{"compound": "Y2Fe2CSn2", "space_group": "C2/m", "method": "PBEsol", "lowest zone-center optical phonon frequency (negative if imaginary) [cm-1]": 84.19}
{"compound": "Ca2IrPt3Si4", "space_group": "C222", "system": "Ti substituting for Ca, 1 in 6", "method": "r2SCAN", "lattice parameter a [angstrom]": 5.751, "cell length b [angstrom]": 5.746, "c-axis length [angstrom]": 10.14, "average distance from the dopant site to its 16 nearest neighbors [angstrom]": 3.152, "relative change in mean atomic volume [%]": -1.640}
{"compound": "La6PSb5(010) slab", "space_group": "C2/m", "system": "20.3 Å film", "method": "HSEsol", "remark": "doubtful: it includes the strain energy of another functional's geometry", "E_surf [J/m²]": 1.0}
{"compound": "TlSnCl3", "space_group": "P-1", "system": "neutral Kr interstitial, 30-atom cell", "method": "HISS", "theoretical largest energy gap near the Fermi level [eV]": 3.474, "theoretical E_LUMO − E_HOMO [eV]": 3.474}
{"compound": "SnGe4O9", "space_group": "C2", "system": "point defect Sn_i^{0}, 28-atom cell, from the pure elements", "method": "r2SCAN", "E_f [eV]": 1.4}
{"compound": "Bi3Te2Se2(001) slab", "space_group": "C2/m", "system": "14.8 Å film", "method": "r2SCAN+D4", "electron work function [eV]": 4.0}
{"compound": "MgZn3O4(100) slab", "space_group": "I4/mmm", "system": "8.5 Å film", "method": "HSE06", "E_surf [J/m²]": 0.8}
{"compound": "Ir2InO6", "space_group": "P-31m", "system": "point defect N_i^{0}, 27-atom cell, from the pure elements", "method": "MACE-MPA-0 (machine-learned potential)", "E_f [eV]": 2.2}